First-principles data

Q: What does r2SCAN shifted to the HSE06 gap give for Li3Sr2NbN4 (Pnnm)?
A: The refractive index at 589 nm (along a) is 2.43, the refractive index at 589 nm (along b) is 2.36 and the refractive index at 589 nm (along c) is 2.46.

Task: estimate the r2SCAN+U shifted to the HSE06 gap result for Cr₂CaF₁₀ (C2, #5).
Answer: refractive index at 589 nm (along c) 1.46, refractive index at 589 nm (along b) 1.61 and refractive index at 589 nm (perpendicular to the bc plane) 1.64

Q: What does r2SCAN+rVV10 shifted to the HSE06 gap give for C₆H₆B₂O₄F₂ (P-1, #2)?
A: The refractive index at 589 nm (at 53° from b) is 1.51, the refractive index at 589 nm (at 34° from a) is 1.87 and the refractive index at 589 nm (at 34° from c) is 1.95.

Q: What does r2SCAN shifted to the HSE06 gap give for WCoLa₃O₆S₃ (P6₃/m, #176)?
A: The refractive index at 589 nm (across c) is 3.58 and the refractive index at 589 nm (along c) is 3.20.

Q: What does r2SCAN shifted to the HSE06 gap + SOC give for CsAtF (I4/mmm)?
A: The refractive index at 589 nm (across c) is 1.78 and the refractive index at 589 nm (along c) is 2.69.

Q: What does r2SCAN shifted to the HSE06 gap give for Na₅SbO₅ (C2/c, #15)?
A: The refractive index at 589 nm (along b) is 1.65, the refractive index at 589 nm (at 51° from a) is 1.70 and the refractive index at 589 nm (at 33° from c) is 1.71.

Q: What does r2SCAN+rVV10 shifted to the HSE06 gap give for TaK₂Br₂Cl₄ (C2/m, #12)?
A: The refractive index at 589 nm (at 19° from a) is 1.59, the refractive index at 589 nm (at 38° from c) is 1.71 and the refractive index at 589 nm (at 33° from b) is 1.79.

Q: What does r2SCAN+rVV10 shifted to the HSE06 gap give for Cu₂GeF₈ (C2/m, #12)?
A: The refractive index at 589 nm (along b) is 1.46, the refractive index at 589 nm (at 33° from c) is 1.52 and the refractive index at 589 nm (at 20° from a) is 1.55.

Q: What does r2SCAN shifted to the HSE06 gap give for Mg2PdO4 (Cmmm)?
A: The refractive index at 589 nm (along a) is 2.14, the refractive index at 589 nm (along b) is 2.23 and the refractive index at 589 nm (along c) is 2.40.

Q: What does r2SCAN+rVV10 shifted to the HSE06 gap give for C₁₃H₁₀ClNO₂ (P-1, #2)?
A: The refractive index at 589 nm (at 10° from a) is 1.61, the refractive index at 589 nm (at 10° from c) is 2.02 and the refractive index at 589 nm (nearly perpendicular to the ac plane) is 2.19.

Q: What does r2SCAN shifted to the HSE06 gap give for NASICON-type AgSn₂P₃O₁₂?
A: The refractive index at 589 nm (across c) is 1.64 and the refractive index at 589 nm (along c) is 1.66.

Q: What does r2SCAN shifted to the HSE06 gap give for scheelite TaGdO₄?
A: The refractive index at 589 nm (across c) is 2.09 and the refractive index at 589 nm (along c) is 2.03.

Task: estimate the r2SCAN shifted to the HSE06 gap result for La5Os2O12 (C2/m).
Answer: refractive index at 589 nm (along b) 1.26, refractive index at 589 nm (along c) 2.10 and refractive index at 589 nm (perpendicular to the bc plane) 2.39

Task: estimate the r2SCAN shifted to the HSE06 gap result for IrAgBaF₆ (P312, #149).
Answer: refractive index at 589 nm (across c) 1.60 and refractive index at 589 nm (along c) 1.58

Task: estimate the r2SCAN shifted to the HSE06 gap result for Ta₃PuCs₂O₁₂ (R-3m, #166).
Answer: refractive index at 589 nm (across c) 2.31 and refractive index at 589 nm (along c) 2.34

Q: What does r2SCAN+rVV10 shifted to the HSE06 gap give for BiTlOSe (P4/nmm, #129)?
A: The refractive index at 589 nm (across c) is 5.12 and the refractive index at 589 nm (along c) is 3.90.

Q: What does r2SCAN shifted to the HSE06 gap give for MoNdO₄Br (P-1, #2)?
A: The refractive index at 589 nm (at 3° from b) is 1.94, the refractive index at 589 nm (nearly perpendicular to the bc plane) is 2.07 and the refractive index at 589 nm (at 18° from c) is 2.12.

Q: What does r2SCAN shifted to the HSE06 gap give for Li₇N₂At (R3m, #160)?
A: The refractive index at 589 nm (across c) is 2.35 and the refractive index at 589 nm (along c) is 2.39.

Task: estimate the r2SCAN+U shifted to the HSE06 gap result for CoSr₂TeO₆ (P-1, #2).
Answer: refractive index at 589 nm (at 30° from c) 1.98, refractive index at 589 nm (at 50° from b) 1.99 and refractive index at 589 nm (at 56° from a) 2.00

Q: What does r2SCAN+rVV10 shifted to the HSE06 gap give for NbCsSe₃ (Cmc2₁, #36)?
A: The refractive index at 589 nm (along a) is 3.22, the refractive index at 589 nm (along b) is 3.03 and the refractive index at 589 nm (along c) is 4.16.

Q: What does r2SCAN+rVV10 shifted to the HSE06 gap give for Pu₂Fr₃Cl₈ (P-1, #2)?
A: The refractive index at 589 nm (at 32° from a) is 1.69, the refractive index at 589 nm (nearly perpendicular to the ac plane) is 1.83 and the refractive index at 589 nm (at 32° from c) is 1.88.

Q: What does r2SCAN shifted to the HSE06 gap give for LiSbTeO6 (P-31c)?
A: The refractive index at 589 nm (across c) is 1.89 and the refractive index at 589 nm (along c) is 1.80.

Q: What does r2SCAN shifted to the HSE06 gap give for Ca3Mn2Cu2As4 (P-3m1)?
A: The refractive index at 589 nm (across c) is 4.02 and the refractive index at 589 nm (along c) is 3.98.

Task: estimate the r2SCAN+rVV10 shifted to the HSE06 gap result for HfIn₂I₄Br₂ (C2/m, #12).
Answer: refractive index at 589 nm (at 62° from c) 2.50, refractive index at 589 nm (along b) 2.54 and refractive index at 589 nm (at 24° from a) 2.65

Q: What does r2SCAN+rVV10 shifted to the HSE06 gap give for OsCs₂O₂Br₄ (I4/mmm, #139)?
A: The refractive index at 589 nm (across c) is 1.99 and the refractive index at 589 nm (along c) is 2.08.

Task: estimate the r2SCAN+rVV10 shifted to the HSE06 gap result for CsGeH (P2₁/m, #11).
Answer: refractive index at 589 nm (along a) 2.43, refractive index at 589 nm (perpendicular to the ab plane) 2.78 and refractive index at 589 nm (along b) 4.07

Task: estimate the r2SCAN shifted to the HSE06 gap result for MgSb2O6 (P42/mnm).
Answer: refractive index at 589 nm (across c) 1.90 and refractive index at 589 nm (along c) 1.98
Experimentally, it has a refractive index of 1.908 (byströmite, at 589 nm, in the basal plane) and a refractive index of 1.915 (byströmite, at 589 nm, along c).

Task: estimate the r2SCAN+rVV10 shifted to the HSE06 gap result for C8H8EuNO9 (P-1).
Answer: refractive index at 589 nm (at 23° from a) 1.59, refractive index at 589 nm (at 25° from b) 1.79 and refractive index at 589 nm (at 17° from c) 1.94

Task: estimate the r2SCAN+rVV10 shifted to the HSE06 gap result for PbSrBr₄ (P2/m, #10).
Answer: refractive index at 589 nm (along a) 1.97, refractive index at 589 nm (along c) 2.06 and refractive index at 589 nm (along b) 2.06

Task: estimate the r2SCAN+rVV10 shifted to the HSE06 gap result for Al₂GeBr₈ (C2/m, #12).
Answer: refractive index at 589 nm (along b) 1.94, refractive index at 589 nm (at 31° from c) 2.03 and refractive index at 589 nm (at 27° from a) 2.05

Task: estimate the r2SCAN+rVV10 shifted to the HSE06 gap result for C₃₀H₂₈N₂O₄ (P-1, #2).
Answer: refractive index at 589 nm (at 33° from b) 1.65, refractive index at 589 nm (at 32° from a) 1.89 and refractive index at 589 nm (at 28° from c) 1.95

Task: estimate the r2SCAN shifted to the HSE06 gap result for TcNa₂CsO₄ (I-42m, #121).
Answer: refractive index at 589 nm (across c) 1.85 and refractive index at 589 nm (along c) 1.87